First-principles data

Calculations on Sr₂CrRhO₆ (Cmc2₁, #36) with r2SCAN+U yield a net magnetic moment μ of 0.1 μ_B/atom.